At the HSE12s level, Ni2AuAl (P4/mmm) shows a mean atomic volume of 13 Å^3/atom.